DFT (r2SCAN) predicts that La1 N1 Ni1 O1 (Pmmm) has an electronic density of states near the Fermi level (within about 0.4 eV) of 0.490 states/eV per atom, a max. Γ phonon freq. (computed cell) of 651.3 cm-1 and an energy relative to the composition-weighted average of LaNiO2 and LaNiN2 in their P4/mmm forms of -25.43 meV atom⁻¹.
DFT (LDA) predicts that Se8 Te3 W1 (R-3m) (at 2 GPa) has an electronic density of states near the Fermi level (within about 0.4 eV) of 0.386 states/eV per atom.
DFT (LDA) predicts that Al6 As1 N2 P2 Sb1 (P1) has an electronic density of states near the Fermi level (within about 0.4 eV) of 0.078 states/eV per atom.
HSE06+D3(BJ) gives Hf1 S4 Se6 Ti4 (P3m1) an electronic density of states near the Fermi level (within about 0.4 eV) of 0.164 states/eV per atom, a G_Hill of 36.61 GPa, a VRH Young's modulus of 87.26 GPa, an elastic stiffness c11 of 143.4 GPa, an elastic stiffness c12 of 27.38 GPa and an elastic stiffness c13 of 13.25 GPa.
DFT (r2SCAN) predicts that Rh6CuNiAl4 (I4/mmm) (-1.5% biaxial strain in the (100) plane) has an electronic density of states near the Fermi level (within about 0.4 eV) of 0.493 states/eV per atom, a spin polarization near E_F of -25.60 %, a maximum site-projected spin moment of 1.143 μ_B, an energy difference ΔE with respect to the unstrained lattice of 7.859 meV atom⁻¹ and an average in-plane stress (tensile positive) of -6.673 GPa.
DFT (r2SCAN) gives Mo2 Nb6 Pt3 W1 (Immm) (remark: doubtful: the cells may differ in a second way, such as a distortion that only some of them made, so their differences needn't come from the stated change) an electronic density of states near the Fermi level (within about 0.4 eV) of 0.977 states/eV per atom and a max. Γ phonon freq. (computed cell) of 228.9 cm-1.
BLYP predicts that Cr1 Mo2 Pt6 Zn3 (Cmmm) (remark: not the ground state) has an electronic density of states near the Fermi level (within about 0.4 eV) of 0.572 states/eV per atom, a spin polarization near E_F of 27.36 % and a maximum site-projected spin moment of 2.737 μ_B.
DFT (LDA) predicts that Ti6AlSiC4 (P-6m2) has an electronic density of states near the Fermi level (within about 0.4 eV) of 0.312 states/eV per atom.
DFT (r2SCAN) predicts that Au1 Cd5 Pd2 (Cmmm) has an electronic density of states near the Fermi level (within about 0.4 eV) of 0.315 states/eV per atom and a max. Γ phonon freq. (computed cell) of 170.2 cm-1.
DFT-PBEsol gives Al4 Ba2 Ca2 Ga3 In1 (I4mm) an electronic density of states near the Fermi level (within about 0.4 eV) of 0.382 states/eV per atom, a G_Hill of 23.79 GPa, a VRH Young's modulus of 58.59 GPa, an elastic stiffness c11 of 83.14 GPa, an elastic stiffness c12 of 8.97 GPa and an elastic stiffness c13 of 26.19 GPa.
r²SCAN+rVV10 gives Mo1 Te8 Ti1 W2 (P-6m2) (-0.75% strain applied along the [11-20] axis) an electronic density of states near the Fermi level (within about 0.4 eV) of 0.239 states/eV per atom, an energy difference ΔE with respect to the unstrained lattice of 0.500 meV atom⁻¹ and a uniaxial stress (tension positive) of -0.795 GPa.
HSEsol predicts that Co2 Ni2 Ru1 (C2/m) has an electronic density of states near the Fermi level (within about 0.4 eV) of 0.516 states/eV per atom, a spin polarization near E_F of -47.80 % and a maximum site-projected spin moment of 2.111 μ_B.